DFT results

HSE06 gives the point defect Mo_{Al} in α-Al2O3 (M_tot = 2 μ_B at q = +1, M_tot = 3 μ_B at q = 0) a (0/+1) level relative to the valence band maximum of 3.45 eV and a (0/+1) level's depth below the conduction band minimum of 4.67 eV.
DD-r2SCAN predicts that the Si_{Al}-V_{Al} complex in zincblende AlAs (space group F-43m, No. 216) (minimum-energy configuration at every charge state) (remark: not checked against measurements) has a (-2/-1) level relative to the valence band maximum of 1.24 eV, a pressure derivative of the (-1/-2) level position above the valence-band maximum of -4 meV/GPa and a pressure dependence of the (-1/-2) level depth below E_C, d(E_C − E_T)/dP of -14 meV/GPa.
DD-r2SCAN predicts that Ga on Si's site next to interstitial Fe in diamond cubic Si (space group Fd-3m) (in its lowest form at each charge) has a (0/+1) level relative to the valence band maximum of 0.18 eV, a pressure derivative of the (+1/0) level position above the valence-band maximum of -11 meV/GPa and a pressure dependence of the (+1/0) level depth below E_C, d(E_C − E_T)/dP of -6 meV/GPa.
r2SCAN predicts that Ba on Zr's site in monoclinic ZrO2 (space group P21/c) (net spin 0 μB at charge 0 and 1 μB at charge -1) (remark: one charge is never the lowest (negative U); this method missed its lab check) has a (-1/0) level relative to the valence band maximum of 0.80 eV and a (-1/0) level's depth below the conduction band minimum of 3.36 eV.
HSE06 gives the Ba_{Hf}-N_{O} complex in m-HfO2 (minimum-energy configuration at every charge state) (remark: not checked against measurements) a (+2/+3) level relative to the valence band maximum of 1.27 eV, a pressure derivative of the (+3/+2) level position above the valence-band maximum of -16 meV/GPa and a pressure dependence of the (+3/+2) level depth below E_C, d(E_C − E_T)/dP of 16 meV/GPa.
r2SCAN gives a single Ag atom inserted into an amorphous SiCN:H network with 39 at.% H (mean over the most stable site of each cell) (remark: not checked against measurements; the glass is a bond-switching model; charge or spin leaves the guest in some cells; inside a band) a (+1/+2) level relative to the valence band maximum of -0.49 eV.
r2SCAN gives Ga on Si's site next to S on O's site in alpha-quartz SiO2 (space group P3221) (in its lowest form at each charge) (remark: not checked against measurements) a (-1/0) level relative to the valence band maximum of 2.06 eV, a pressure derivative of the (0/-1) level position above the valence-band maximum of 54 meV/GPa and a pressure dependence of the (0/-1) level depth below E_C, d(E_C − E_T)/dP of 39 meV/GPa.
HSE06 predicts that the Hf_{Al}-Ti_{Al} complex in wurtzite AlN (space group P63mc, No. 186) (minimum-energy configuration at every charge state) (remark: its two charges lie on unlike sites or axes; not checked against measurements) has a (0/+1) level relative to the valence band maximum of 4.14 eV, a pressure derivative of the (+1/0) level position above the valence-band maximum of 12 meV/GPa and a pressure dependence of the (+1/0) level depth below E_C, d(E_C − E_T)/dP of 32 meV/GPa.